DFT results

[r2SCAN+D4] ordered Ga0.6Al0.4As [R3m, no. 160]: hole conductivity effective mass (directional harmonic mean) = 0.186 m_0
[DFT-PBEsol] TiZrCaBaO6 [F-43m, no. 216] (remark: doubtful): hole conductivity effective mass (directional harmonic mean) = 1.190 m_0